Simulation summary

At the transition-state theory on optB88-vdW//r²SCAN+rVV10 (no better than guessing on published processes) level, the initial uptake of MoOCl4 with no inhibitor on bare Mo(110) versus 4H-SiC(0001), with one H on each top Si atom (precursor partial pressure 10 Pa) (remark: r2SCAN+rVV10 missed its lab check on sticking probabilities; first steps on ideal surfaces, not a film's selectivity; this approach missed its lab check on selectivity; uptake on Mo(110) may be too high) shows a log10 of the uptake rate on Mo(110) over that on H-terminated SiC (250 °C) of 15.7.